Simulation summary

compound; space group; case; functional; distance from the B atom to its nearest neighbour, P (charge +3) [Å]; distance from the B atom to its nearest neighbour, P (charge +1) [Å]; distance from the B atom to its nearest neighbour, P (charge 0) [Å]; distance from the B atom to its nearest neighbour, P (charge -1) [Å]
ordered Ga₀.₂₅Al₀.₇₅P; P4̄3m; B at an interstitial site, ordered alloy; DD-RSH-CAM; 1.97; 1.89; 1.90; 1.84